{"formula": "ordered In0.5Ga0.5Se0.5S0.5", "sg": "No. 164", "xc": "AMSET (on r2SCAN's bands)", "electron mobility (μ_e) in the PD [cm2/V·s]": 510.9, "hole drift mobility in the photodiode [cm2/V·s]": 81.8}
{"formula": "Cu3Ru4O12", "sg": "Im-3", "xc": "r2SCAN", "attenuation length at a wavelength of 30.4 nm from time-dependent DFT [nm]": 12.1, "attenuation length at a wavelength of 58.4 nm from time-dependent DFT [nm]": 6.2, "TD-DFT reflectivity R at λ = 30.4 nm [%]": 1.64, "TD-DFT reflectivity R at λ = 58.4 nm [%]": 12.3}
{"formula": "Bi2OSe2", "sg": "C2/m", "xc": "r2SCAN+rVV10", "bulk modulus [GPa]": 30}
{"formula": "Nd2MgGe2", "sg": "No. 127", "xc": "r2SCAN", "phonon-limited electrical resistivity at 300 K in the lowest-resistivity direction [μΩ·cm]": 43.77}